Simulation summary

## Pt5 Sb1 Sc1 (space group P4/mmm, no. 123), +1.2% strain applied along the [100] axis
HSE06 results
density of states within about 0.2 eV of the Fermi energy: 0.090 states/eV per atom
E_strained − E_unstrained: 1.188 meV atom⁻¹
uniaxial tensile stress (negative in compression): 1.991 GPa

## C₆H₁₀N₂O₄ (space group Ibam, no. 72), pressure: 2 GPa
HSE06+D3 results
theoretical lowest direct bandgap: 2.443 eV

## In1 Rh1 U1 (space group P6̄2m, no. 189)
LDA+SOC results
total magnetic moment per atom: 0.43 μ_B/atom

## O8 Ti1 Zn6 (space group Fm3̄m, no. 225)
SevenNet-0 (machine-learned potential) results
remark: without LO-TO splitting
highest Γ-point phonon frequency: 585 1/cm

## B1 N1 (space group P6̄m2, no. 187), +3% strain applied along the [11̄00] axis
HSE06 results
remark: doubtful
direction-averaged hole mass mh (harmonic mean): 1.208 m₀

## Ba4 I1 Sb1 Te2 (space group I4/mmm, no. 139)
r²SCAN results
elastic constant C33: 57.84 GPa
elastic constant C44: 10.39 GPa
polycrystalline Poisson's ratio ν (Hill average): 0.256
longitudinal wave velocity of the polycrystalline aggregate: 3.157 km s⁻¹
S-wave velocity of the polycrystalline material: 1.808 km s⁻¹
Debye temperature from elastic wave velocities: 168.5 K

## Mn1 Ni4 Pd3 (space group I4/mmm, no. 139)
r²SCAN results
lowest zone-centre optic mode frequency (negative when imaginary): 109.6 1/cm

## As6 Ga2 In1 Sb3 (space group P3m1, no. 156)
PBEsol results
density of states within about 0.4 eV of the Fermi energy: 0.332 states/eV per atom

## Ge2 Ir3 Nb3 Si1 (space group P6̄2m, no. 189)
PET-OMat-S (machine-learned potential) results
E_form: -0.57 eV atom⁻¹

## ordered Ta₁.₅Nb₀.₅O₅ (space group Cm, no. 8), +0.8% isotropic strain within the (001) plane
GW (G₀W₀@r2SCAN) results
theoretical lowest direct bandgap: 3.174 eV

## Hf1 Pt1 S3 Te1 (space group P3m1, no. 156)
r2SCAN+rVV10 results
onset energy of strong light absorption (abs. coeff. 10/μm): 1.448 eV
reflectance at 589 nm: 37.97 %
index of refraction at 589 nm: 3.558
extinction coefficient k at 589 nm: 1.472
index of refraction at 193 nm: 2.295
extinction coefficient k at 193 nm: 2.054

## Ba1 I1 O6 Y1 (space group P312, no. 149)
PBEsol+U results
direction-averaged hole mass mh (harmonic mean): 1.473 m₀

## Fe1 Ni1 Pt6 (space group P4/mmm, no. 123)
WC results
total magnetic moment per atom: 0.60 μ_B/atom

## Cr3MnSe8 (space group R-3m), -3% biaxial strain in the (0001) plane
rev-vdW-DF2 results
mean atomic volume: 20.0 Å³/atom

## Al4 Pd5 Sc1 (space group P4/mmm, no. 123)
r2SCAN+SOC results
density of states within about 0.2 eV of the Fermi energy: 0.398 states/eV per atom

## F8 Hf1 In2 (space group C2/m, no. 12)
LDA results
remark: doubtful
average electron effective mass: 0.91 m₀

## Al2 In2 P3 Sb1 (space group R3m, no. 160)
OFR2 results
remark: doubtful: it includes the strain energy of another functional's geometry
E_form: -0.33 eV atom⁻¹

## AlAgMo2O8 (space group P-3m1), on the lattice of ScAgMo2O8
r²SCAN results
average electron effective mass: 2.21 m₀

## A15 V3Si (space group Pm-3n)
rSCAN results
theoretical band-gap energy: 0.00 eV
experimental value: band gap = 0 eV (a metal, no gap)

## Au3 Ni5 (space group I4̄m2, no. 119)
HSE12s results
remark: doubtful: the cell isn't fully relaxed
total magnetic moment per atom: 0.62 μ_B/atom

## C1 Mn1 N2 (space group P6₃/mmc, no. 194), at the lattice parameters of CoCN₂
PBEsol+DMFT results
maximum long-time d-shell magnetic moment in the paramagnetic phase: 4.461 μ_B
largest instantaneous d-shell magnetic moment: 4.522 μ_B

## C1 Mo2 N3 Zr2 (space group Imm2, no. 44), +0.5% strain applied along the [010] axis
SevenNet-l3i5 (machine-learned potential) results
E_strained − E_unstrained: 0.315 meV atom⁻¹
uniaxial tensile stress (negative in compression): 1.673 GPa

## O4 Si3 (space group Pbam, no. 55)
r²SCAN results
E_form: -2.05 eV atom⁻¹

## Fe7 Ni1 (space group P2/m, no. 10)
r²SCAN results
total magnetic moment per atom: 2.38 μ_B/atom

## In1 Ni1 Ti6 (space group Pm3̄, no. 200), pressure: 1.5 GPa
HSE06 results
mean atomic volume: 16.1 Å³/atom

## Ir2 V1 (space group Cmcm, no. 63)
PBEsol results
theoretical band-gap energy: 0.00 eV

## C₂H₉N₅S₇ (space group P1̄, no. 2)
HSE06+D3(BJ) results
remark: doubtful
direction-averaged hole mass mh (harmonic mean): 2.632 m₀

## fcc Pt, ε = -3.6% along [001], all other strain components zero
LDA results
density of states within about 0.2 eV of the Fermi energy: 1.734 states/eV per atom
mean Fermi velocity ⟨vF⟩: 4.405 10⁵ m/s

## Al1 Cu1 Ti4 (space group P4/mmm, no. 123), -1.5% isotropic strain within the (110) plane
r²SCAN results
a-axis lattice constant: 2.923 Å
unit cell dimension c: 11.06 Å
theoretical density: 4.959 g/cm3
average distance from each atom to its closest neighbor: 2.723 Å
shortest Al nearest-neighbour distance: 2.792 Å
longest Al–neighbour distance in the first coordination sphere: 2.923 Å

## Ir2 Mn1 (space group Cmcm, no. 63)
HSE06 results
remark: not the ground state; doubtful
theoretical band-gap energy: 0.00 eV

## CdPbCu4O6 (space group Pmm2)
r²SCAN results
density of states within about 0.4 eV of the Fermi energy: 0.306 states/eV per atom

## O5 Ti1 W1 (space group Amm2, no. 38), -2% isotropic strain within the (010) plane
PBEsol results
theoretical band-gap energy: 0.00 eV